First-principles data

CoGaGe in F-43m by r2SCAN meta-GGA -> interband ε2 at 0.5 eV 46, interband ε2 at 0.75 eV 17, interband ε2 at 1 eV 9.6, interband ε2 at 1.25 eV 16, interband ε2 at 1.5 eV 16, interband ε2 at 2 eV 12
HfPdAl in P-62c by r2SCAN meta-GGA -> interband ε2 at 3 eV 14, interband ε2 at 5 eV 11
BaAu3Bi in C2/m by r2SCAN+rVV10 -> interband ε2 at 0.5 eV 47, interband ε2 at 0.75 eV 37, interband ε2 at 1 eV 27, interband ε2 at 1.25 eV 23, interband ε2 at 1.5 eV 20, interband ε2 at 2 eV 15
Y5Ir4Pd in P4/mmm by r2SCAN meta-GGA -> interband ε2 at 3 eV 7.9, interband ε2 at 5 eV 12
YCo2Cu in R3m by r2SCAN meta-GGA -> interband ε2 at 3 eV 14, interband ε2 at 5 eV 5.9
Cu₃Au₄Zn₂ in C2/m by r2SCAN meta-GGA -> interband ε2 at 0.5 eV 67, interband ε2 at 0.75 eV 52, interband ε2 at 1 eV 42, interband ε2 at 1.25 eV 16, interband ε2 at 1.5 eV 7.5, interband ε2 at 2 eV 3.4
TiTa in P4/nmm by r2SCAN meta-GGA -> interband ε2 at 3 eV 14, interband ε2 at 5 eV 15
ZrZnAl₂ in P4/mmm by r2SCAN meta-GGA -> interband ε2 at 0.5 eV 5.9, interband ε2 at 0.75 eV 11, interband ε2 at 1 eV 11, interband ε2 at 1.25 eV 12, interband ε2 at 1.5 eV 14, interband ε2 at 2 eV 18
Ba₃YIn₂O₆ in P3̄m1 by r2SCAN meta-GGA -> interband ε2 at 3 eV 2.7, interband ε2 at 5 eV 3.1
Y₂RhPt in Fm3̄m by r2SCAN meta-GGA -> interband ε2 at 3 eV 7.0, interband ε2 at 5 eV 10
μ-Mo₆Co₇ by r2SCAN meta-GGA -> interband ε2 at 3 eV 26, interband ε2 at 5 eV 11
CaPtAgAl₅ in Imm2 by r2SCAN meta-GGA -> interband ε2 at 0.5 eV 32, interband ε2 at 0.75 eV 30, interband ε2 at 1 eV 34, interband ε2 at 1.25 eV 29, interband ε2 at 1.5 eV 24, interband ε2 at 2 eV 23
ZrPdIn₅ in P4/mmm by r2SCAN meta-GGA -> interband ε2 at 0.5 eV 71, interband ε2 at 0.75 eV 35, interband ε2 at 1 eV 24, interband ε2 at 1.25 eV 23, interband ε2 at 1.5 eV 27, interband ε2 at 2 eV 23
MgPt7Si2 in I4/mmm by r2SCAN meta-GGA -> interband ε2 at 0.5 eV 89, interband ε2 at 0.75 eV 44, interband ε2 at 1 eV 42, interband ε2 at 1.25 eV 46, interband ε2 at 1.5 eV 34, interband ε2 at 2 eV 24
ordered Zr₀.₅Ti₀.₅As₀.₅P₀.₅ in P6₃mc by r2SCAN meta-GGA -> interband ε2 at 3 eV 15, interband ε2 at 5 eV 8.8
ScNiAs in Pnma by r2SCAN meta-GGA -> interband ε2 at 0.5 eV 17, interband ε2 at 0.75 eV 18, interband ε2 at 1 eV 24, interband ε2 at 1.25 eV 23, interband ε2 at 1.5 eV 24, interband ε2 at 2 eV 22
Ni8Ge2As in C2/m by r2SCAN meta-GGA -> interband ε2 at 0.5 eV 80, interband ε2 at 0.75 eV 45, interband ε2 at 1 eV 37, interband ε2 at 1.25 eV 29, interband ε2 at 1.5 eV 23, interband ε2 at 2 eV 16
Sc₂Mg₃ in R3̄m by r2SCAN meta-GGA -> interband ε2 at 3 eV 7.4, interband ε2 at 5 eV 4.0
YScIr₂ in Cmmm by r2SCAN meta-GGA -> interband ε2 at 3 eV 7.1, interband ε2 at 5 eV 14
Hf3RhSi3 in Cmcm by r2SCAN meta-GGA -> interband ε2 at 0.5 eV 47, interband ε2 at 0.75 eV 55, interband ε2 at 1 eV 41, interband ε2 at 1.25 eV 34, interband ε2 at 1.5 eV 26, interband ε2 at 2 eV 17
Ca₂Rh₄PtSb₃ in P4̄m2 by r2SCAN meta-GGA -> interband ε2 at 3 eV 8.6, interband ε2 at 5 eV 6.5
Sc3Ru2Pd in P4/mmm by r2SCAN meta-GGA -> interband ε2 at 3 eV 13, interband ε2 at 5 eV 12
SrAuAs₂ in Cmcm by r2SCAN meta-GGA -> interband ε2 at 0.5 eV 21, interband ε2 at 0.75 eV 11, interband ε2 at 1 eV 8.9, interband ε2 at 1.25 eV 7.0, interband ε2 at 1.5 eV 5.3, interband ε2 at 2 eV 6.9
YbRhIn5 in P4/mmm by r2SCAN meta-GGA -> interband ε2 at 3 eV 12, interband ε2 at 5 eV 6.2